First-principles data

SiSn (F-43m); r2SCAN (remark: doubtful: it includes the strain energy of another functional's geometry); ΔHf: 0.15 eV atom⁻¹